DFT results

| formula | symmetry | case | functional | remark | result |
|---|---|---|---|---|---|
| Sn2Si4C5Ge | P3m1 | neutral Si vacancy (site 1 of 4), 36-atom cell, from the pure elements | PET-MAD-S 1.6 (machine-learned potential) | - | ΔE_f -0.2 eV |
| (110) TiTaRe2 surface | No. 225 | 8.9 Å film | GGA-PBE | - | DOS near E_F (about ±0.2 eV) 0.865 states/eV per atom |
| HfZr3CN3 | No. 38 | - | GGA-PBEsol | doubtful: it includes the strain energy of another functional's geometry | mixing enthalpy with respect to Cmmm HfZr3N4 and Cmmm HfZr3C4 -31.25 meV per atom |
| Ca3Ag3P2As | No. 143 | neutral missing P atom (next to 6 Ag and 3 Ca), 27-atom cell, from the pure elements | PET-MAD-S 1.6 (machine-learned potential) | - | ΔE_f 2.3 eV |